Simulation summary

* GaS, sheet: rSCAN VBM depth below vacuum 6.5 eV
* SnSi4C5 in #156, [1-100] axis strained uniaxially by -1%: GFN1-xTB (tight binding) theoretical min. direct gap 2.434 eV
* MgSe in #160: LDA theoretical min. direct gap 2.544 eV; vs lab value: MgSe (zinc blende, F-43m): band gap 4.05 eV (300 K)
* alpha-GeTe in R3m: PBE softest optical mode frequency at q = 0 (negative if unstable) 112.8 cm^-1